When an orthorhombic GaAl$_{2}$As$_{3}$(001) slab (No. 71) (thickness t = 22.4 Å) is calculated with DFT (r2SCAN), the work function φ is 4.79 eV.
We ran DFT (PBE) on a two-dimensional crystal of hexagonal BN (No. 187) (1L) and found that its hole conductivity effective mass (directional harmonic mean) is 0.628 m_0.